Formula  Symmetry  Theory  Remark  Result
NpScAgSe4  Imma, No. 74  r²SCAN+rVV10  -  mean atomic volume 26.5 A^3/atom
Al2CuAgS4  I-42m, No. 121  r2SCAN meta-GGA  -  energy spacing of the two uppermost valence bands 0.00 eV
IrV7  I4/mmm, No. 139  r2SCAN meta-GGA  -  wavelength of the reflectance dip 450 nm; reflectivity at the dip wavelength 53 %
WNiIr2  I4/mmm  r2SCAN meta-GGA  -  plasma frequency ω_p 5.27 eV; Fermi velocity v_F (rms) 4.18 ×10⁵ m/s; product of resistivity and mean free path 8.42 ×10⁻¹⁶ Ω m²; minimum plasma energy ħω_p 5.12 eV; highest plasma frequency ω_p in any direction 5.55 eV; electrical resistivity times electron mean free path (ρ·λ) for transport along the best axis 7.26 ×10⁻¹⁶ Ω m²
MnPt5As  P4/mmm  r2SCAN meta-GGA  -  As 4p electron count per atom (filled states) 3.5; occupied As 4p band centre relative to E_F -5.62 eV
Rh2BaO6  P-31m, No. 162  r2SCAN meta-GGA  With all its spins parallel, the crystal lies 42 meV per spin above this order in r2SCAN, which is far less than in the model. So its spins don't follow the model, and none of these values can be relied on  mean Rh spin magnetic moment including the spin polarization it induces 0.65 μB
Fe2CuAl  I4/mmm  r2SCAN meta-GGA  -  perceptual lightness L* 80; a* value 1; CIELAB b* 6; C*_ab 6
CsRbV2O6  C2/c  r²SCAN with spin–orbit coupling  -  r2SCAN band gap with spin-orbit coupling 3.29 eV
AcBe2CsF8  R-3, No. 148  r2SCAN meta-GGA  -  F 2p electron count per atom (filled states) 5.6; F 2p-band center vs. VBM (occupied states) -1.88 eV
TcRb2Cl2F4  C2/m, No. 12  HSE06 hybrid DFT  -  calculated minimum direct band gap 3.91 eV
CuAsS  R-3m, No. 166  r²SCAN+rVV10  -  elastic tensor component C11 117 GPa; elastic tensor component C12 54.6 GPa; elastic tensor component C13 20.2 GPa; elastic tensor component C33 47.6 GPa; elastic tensor component C44 13.0 GPa; elastic tensor component C14 1.4 GPa
AlHf3  P63/mmc, No. 194  r2SCAN meta-GGA  -  size of the Al NMR quadrupolar coupling C_Q 0.254 MHz; highest pure quadrupole resonance frequency of aluminum 0.076 MHz